DFT results

Task: estimate the r2SCAN+rVV10 result for Al_4/α-cristobalite SiO2(101) with 4.9 single Si–OH groups per nm² (minimum-energy piled-up or vertical arrangement).
Answer: shortest intracluster Al–Al distance 2.48 Å, shortest distance to a surface O atom 1.92 Å, cluster net spin magnetic moment from Hirshfeld analysis 0.0 μ_B and metal–support adhesion energy of the whole cluster, with the free cluster held in its adsorbed shape (positive if bound) 1.18 eV

Q: What does r2SCAN+rVV10 give for a 4-atom Al cluster on Ru(0001), with a full layer of H in fcc hollows (minimum-energy piled-up or vertical arrangement)?
A: The shortest intracluster Al–Al distance is 2.54 Å, the shortest distance to a surface H atom is 1.93 Å, the net Bader charge of the cluster is 3.43 e, the cluster net spin magnetic moment from Hirshfeld analysis is 0.5 μ_B and the metal–support adhesion energy of the whole cluster, with the free cluster held in its adsorbed shape (positive if bound) is 7.47 eV.